First-principles data

Formula; Symmetry; Case; Theory; Remark; Substitutional energy [eV]
ordered In0.75Al0.25As0.5Sb0.5; P3m1; Ge_Sb (site 2 of 2), 1 in 8; PET-MAD-S 1.6+D3(BJ) (machine-learned potential); -; 0.55
CdHg2SeTe2; I-4m2; V substituting for Cd, 1 in 5; HSE06 hybrid DFT; doubtful; 0.21
HgCN2; P21/c; Bi_Hg, 1 in 8; HSE06 hybrid DFT; doubtful: it includes the strain energy of another functional's geometry; 0.74
La2SiO5; P21/c; Sc substituting for La (8-fold site), 1 in 8; HSE06 hybrid DFT; -; 1.41
beta-SeO2; Pmc21; V substituting for Se (site 2 of 2), 1 in 8; r2SCAN+rVV10; -; -4.61
α-YC2; -; Cl_C, 1 in 16; PET-MAD-S 1.6 (machine-learned potential); -; 1.21
Y6As5S; C2/m; Sc_Y (site 2 of 2), 1 in 18; SevenNet-0 (machine-learned potential); -; 0.44
RhPtSi; F-43m; Al_Pt, 1 in 8; HSE06 hybrid DFT; -; 0.59
Ta3V3O13; Cm; S substituting for O (site 12 of 13), 1 in 26; HSE06 hybrid DFT; -; 4.53
alpha-NiMoO4; C2/m; Cr substituting for Ni (site 2 of 2), 1 in 4; HSE06 hybrid DFT; doubtful: it includes the strain energy of another functional's geometry; -0.54
LiP; P21/c; Sn_P (4-fold site), 1 in 32; r2SCAN+D3(BJ); doubtful: it includes the strain energy of another functional's geometry; 1.57
zinc-blende HgSe; F-43m; Ti_Hg, 1 in 16; r2SCAN+D3(BJ); doubtful; -1.33
Ga5N2As2Sb; R3m; Ge_As (site 1 of 2), 1 in 8; r2SCAN+D3(BJ)-ATM; -; 1.07
Ni2In3; P-3m1; Ta_In (6-fold site), 1 in 18; PET-OMAD-S (machine-learned potential); -; 0.73
Cu2ZnSiSTe3; Cm; Se substituting for Te (site 1 of 2), 1 in 12; DFT-LDA; doubtful: it includes the strain energy of another functional's geometry; -0.34
beta-Al2TiO5; -; W_Ti, 1 in 6; DFT (PBEsol); -; 5.13
ZrTaIr2Si2; P21/m; Nb_Ta, 1 in 4; HSE06 hybrid DFT; doubtful: it includes the strain energy of another functional's geometry; -0.16
Nb2CSSe; P3m1; N_C, 1 in 7; PET-MAD-S 1.6 (machine-learned potential); doubtful: it includes the strain energy of another functional's geometry; -0.98
Pt2CuAl; P4/mmm; Cd_Cu, 1 in 8; HSE06 hybrid DFT; doubtful: it includes the strain energy of another functional's geometry; 0.50
YRuGa5; P4/mmm; Ag_Ru, 1 in 4; HSE06 hybrid DFT; -; 1.72
Ti3TaN; Pm-3m; S_N, 1 in 8; r2SCAN meta-GGA; -; 1.99
ZrRuI6; P31m; Sc_Zr, 1 in 6; rVV10; -; -0.32
D019 WIr3; -; Co_Ir, 1 in 18; HSE06 hybrid DFT; -; 1.40
SrMgGe; Pnma; Bi_Ge, 1 in 8; HSE06 hybrid DFT; doubtful: it includes the strain energy of another functional's geometry; -0.08